crystal	symmetry	system	functional	volume [Å³/atom]
GaAl$_{2}$As$_{3}$	I-4m2	at a pressure of 3 GPa	WC	22.3